Calculated properties

At the DFT (r2SCAN) level, Bi substituting for Ge in Sc4Rh7Ge6 (Im-3m) (16.7% Bi) shows a unit cell dimension a of 8.229 Å, a mean distance between the dopant and its 5 nearest neighbours of 2.722 Å and a relative change in volume per atom of 3.994 %.
At the sX-LDA level, a (101̄0)-oriented hexagonal BiSrNa surface (P6̄2m) (21.6 Å thin film) shows an IP of 3.18 eV.
According to PET-MAD-S 1.6 (machine-learned potential), rhombohedral Zn₃Au₄Y (R3̄m) has a G_H of 22.93 GPa, a Young's modulus (Voigt–Reuss–Hill average) of 63.80 GPa, an elastic constant C11 of 159.1 GPa, an elastic constant C12 of 85.90 GPa, an elastic constant C13 of 78.63 GPa and an elastic constant C33 of 103.1 GPa.
At the DFT (LDA) level, a (112̄0)-oriented rhombohedral Al₂NiSr surface (R3̄m) (12.5 Å thin film) shows a density of states within about 0.2 eV of the Fermi energy of 0.736 states/eV per atom.
According to DFT (r2SCAN), neutral Te on the Se site in orthorhombic Cd₃PbSeTe₃ (Pmm2) (supercell of 32 atoms) has a calculated largest spacing between adjacent energy levels near the Fermi level of 1.363 eV and a calculated energy separation between the highest filled and lowest empty states of 1.363 eV.
According to DFT (LDA), substitutional vanadium on the Al site in tetragonal silver aluminum telluride (I4̄2d) (1 of 8 replaced) has a net magnetic moment of the simulation cell (spin only) of 2 μ_B and a maximum spin magnetic moment on a single atom of 2.413 μ_B.
According to DFT (r2SCAN), Ag substituting for Hg (site 1 of 3) in CrHg5O6 (C2/c) (1 in 10) has an energy of substitution of 0.55 eV.
At the SevenNet-0 (machine-learned potential) level, tetragonal Ag₆AuCuSc₄ (I4mm) shows a bulk modulus of 89 GPa.